DFT results

the PH⁺ + SiH3 + 2e⁻ channel in electron ionization of gas-phase PH(SiH3) was studied in r2SCAN-D4//ωB97X-D3(BJ) (remark: not checked against measurements), where its 0 K thermochemical threshold energy equals 13.13 eV.

Within ωB97M-V//ωB97X-D3(BJ), the gas-phase dissociative electron attachment e⁻ + MeNO2 → CH2NO2⁻ + H (parent molecule: nitromethane) (remark: not checked against measurements) is found to have a 0 K thermochemical threshold energy of 1.81 eV.

Within r2SCAN-D4//ωB97X-D3(BJ), the reaction TaHF(g) + e⁻ → TaF⁺(g) + H⁻(g) + e⁻ (remark: not checked against measurements; a ground state's spin is unsure) is found to have a 0 K thermochemical threshold energy of 9.76 eV.

the ionizing collision of an electron with a free TiOI2 molecule producing TiI2 + O⁺ + 2e was studied in r2SCAN-D4//ωB97X-D3(BJ) (remark: not checked against measurements), where its 0 K thermochemical threshold energy equals 20.48 eV.

Within PBE0-D3(BJ)//ωB97X-D3(BJ), the gas-phase ion-pair formation e⁻ + RuEt(CO) → Ru(CO)⁻ + C2H5⁺ + e⁻ (remark: not checked against measurements) is found to have a 0 K thermochemical threshold energy of 9.52 eV.

Within ωB97M-V//ωB97X-D3(BJ), the gas-phase electron–CCl2Br collision process yielding the CClBr⁺ fragment ion, a neutral Cl atom and 2 free electrons (remark: not checked against measurements) is found to have a 0 K thermochemical threshold energy of 11.88 eV.

Within B2GP-PLYP-D3(BJ)//ωB97X-D3(BJ), the gas-phase dissociative ionization e⁻ + SnMe3(NHMe) → SnMe2(NHMe) + CH3⁺ + 2 e⁻ (remark: not checked against measurements) is found to have a 0 K thermochemical threshold energy of 12.55 eV.

Within CCSD(T)//ωB97X-D3(BJ), the loss of Br⁻ from SiF2ClBr on gas-phase electron attachment to leave neutral SiF2Cl (remark: not checked against measurements) is found to have a 0 K thermochemical threshold energy of 0.89 eV.

dissociative electron attachment to gas-phase SnOI yielding SnI⁻ + O was studied in r2SCAN-D4//ωB97X-D3(BJ) (remark: not checked against measurements), where its 0 K thermochemical threshold energy equals 1.97 eV.

the reaction SnOCl(g) + e⁻ → SnO⁺(g) + Cl⁻(g) + e⁻ was studied in ωB97M-V//ωB97X-D3(BJ) (remark: not checked against measurements), where its 0 K thermochemical threshold energy equals 7.87 eV.

Within PBE0-D3(BJ)//ωB97X-D3(BJ), the gas-phase dissociative electron attachment e⁻ + Rh(CO)(PH3) → Rh(PH3)⁻ + CO (remark: not checked against measurements; a ground state's spin is unsure) is found to have a 0 K thermochemical threshold energy of 1.47 eV.

the gas-phase dissociative electron attachment e⁻ + EtCHO → CH2CH2CHO + H⁻ (parent molecule: propanal) was studied in B2GP-PLYP-D3(BJ)//ωB97X-D3(BJ) (remark: not checked against measurements), where its 0 K thermochemical threshold energy equals 3.71 eV.

the gas-phase dissociative ionization e⁻ + Zr(NEtMe)2 → Zr(NEtMe)⁺ (rearranged) + NEtMe + 2 e⁻ was studied in r2SCAN-D4//ωB97X-D3(BJ) (remark: not checked against measurements; a ground state's spin is unsure), where its 0 K thermochemical threshold energy equals 9.23 eV.

the gas-phase dissociative ionization e⁻ + TeH(NEtMe) → Te(NEtMe) + H⁺ + 2 e⁻ was studied in r2SCAN-D4//ωB97X-D3(BJ) (remark: not checked against measurements), where its 0 K thermochemical threshold energy equals 16.01 eV.

Within PBE0-D3(BJ)//ωB97X-D3(BJ), the gas-phase dissociative ionization e⁻ + BFCl → BCl + F⁺ + 2 e⁻ (remark: not checked against measurements) is found to have a 0 K thermochemical threshold energy of 23.01 eV.

Within ωB97M-V//ωB97X-D3(BJ), the gas-phase dissociative ionization e⁻ + BCl2(AsH3) → BCl2⁺ + AsH3 + 2 e⁻ (remark: not checked against measurements) is found to have a 0 K thermochemical threshold energy of 7.58 eV.